Calculated properties

Compound & Symmetry & System & Method & Remark & Result \\
\hline
YCuS$_{2}$ & Pnma & S vacancy, on the 4c site with fractional coordinates (0.3, 0.25, 0.26) & r²SCAN with HSE06 band edges & further charges may be stable & zero-phonon line for hole capture in charge state +1 1.40 eV; lattice relaxation energy for hole capture by the +1 charge state 0.64 eV; mean energy of the phonons coupled to hole capture by a centre of charge +1 19 meV; lower bound on the HR factor for hole capture at charge +1 33.9; classical barrier height E$_{b}$ for nonradiative h⁺ capture at q = +1 0.23 eV; peak photon energy emitted if hole capture by the +1 charge state is radiative 0.76 eV \\
3R-MoSe$_{2}$ & - & Fe-on-Mo substitution & r²SCAN+rVV10 with HSE06 band edges & - & zero-phonon line energy E$_{ZPL}$ for capture of an electron by the defect with charge 0 0.78 eV; lattice relaxation energy for electron capture by the 0 charge state 0.09 eV; mean phonon energy of the q → q − 1 electron-capture transition with q = 0 20 meV; HR factor S, lower limit (e⁻ capture, charge state 0) 4.4; classical energy barrier to non-radiative electron capture by the defect in charge state 0 1.36 eV; E$_{em}$ (radiative e⁻ capture, initial charge 0) 0.69 eV \\